First-principles data

Cd2Zn2SeTe3 [P-4m2]
functional: HSE06
a-axis length: 4.406 Å
c-axis lattice parameter: 12.54 Å
mass per unit volume: 5.575 g/cm^3
mean nearest-neighbour distance: 2.676 Å

Y2Cu2In [Immm], on the lattice of Y2Ir2In
functional: r²SCAN
electron-phonon coupling strength λ: 0.456
conduction-electron mean free path at 300 K: 4.305 nm